DFT results

formula	space group	system	functional	remark	result
Y8As3PS3	R-3m	neutral P interstitial, 30-atom cell	r2SCAN	-	density of states N(E) averaged over approximately E_F ± 0.4 eV 0.316 states/eV per atom
Co2 Ni4 Zr1 (101) surface	I4/mmm, tetragonal	11.0 Å thick film	r2SCAN	-	net magnetization 0.70 μB/atom
Cu3 Pt1	Pm-3m, cubic	Pd_Pt defect, 1-in-8 replacement	r2SCAN+SOC	-	density of states N(E) averaged over approximately E_F ± 0.4 eV 0.470 states/eV per atom
Cr1 Cs1 Se2	R3m, rhombohedral	-	PET-OMat-S (machine-learned potential)	-	mean atomic volume 26.8 Å³/atom
Ca4 Mo1 O16 Se1 W2	P2, monoclinic	-	PET-OMat-S (machine-learned potential)	-	mean atomic volume 13.4 Å³/atom
S3 Se7 Sn3 Zr2	Cm, monoclinic	neutral V_S defect (next to 1 Sn and 2 Zr), 30 atoms per supercell	HSE06+D3(BJ)	-	theoretical largest gap near E_F 0.282 eV; theoretical HOMO-LUMO gap 0.000 eV
In1 Sc1 Se3 Zn1 (010) surface	P21/m, monoclinic	7.7 Å thick film	WC	-	electron affinity (EA) 3.56 eV
V2Pd	P4/nmm	-	r2SCAN	-	unit-cell parameter a 2.971 Å; cell parameter along the c axis 9.384 Å
N2 S1 Zr2	P-3m1, trigonal	O_N defect, 1-in-12 replacement	SevenNet-l3i5 (machine-learned potential)	-	substitution energy -2.51 eV
C8 Mo2 Si3 Ti3	P3m1, trigonal	-	PET-OMAD-S (machine-learned potential)	-	bulk modulus 189 GPa
Mg2 Ru2 Sn1	-	(100)-oriented film, thickness ≈ 10 Å, indices referred to the ordered cell, Ag substituted for the outermost Mg	r2SCAN	doubtful: the cells may be in different spin or electronic states, so their differences needn't come from the stated change	net magnetization 0.26 μB/atom
Al1 Cu3 Te4	I-42m, tetragonal	-	r2SCAN	-	mean atomic volume 26.2 Å³/atom
Pd1 Sr4 Zn3	Pmm2, orthorhombic	Au_Zn defect (site 3 of 3), 1-in-12 replacement	SevenNet-l3i5 (machine-learned potential)	-	substitution energy -1.24 eV
alpha-quartz SiO2	-	neutral V_Si defect, 27 atoms per supercell	PBEsol	doubtful	maximum local spin moment 0.828 μ_B
Al1 Ir2 Zn1 (110) surface	Fm-3m, cubic	8.5 Å thick film	HSE06	-	density of states N(E) averaged over approximately E_F ± 0.2 eV 0.324 states/eV per atom
Bi1 La4 Te7	P-4m2, tetragonal	neutral V_La defect (next to 9 Te), relative to the pure elements, supercell of 24 atoms	HSE06	doubtful: it includes the strain energy of another functional's geometry	ΔE_f 6.35 eV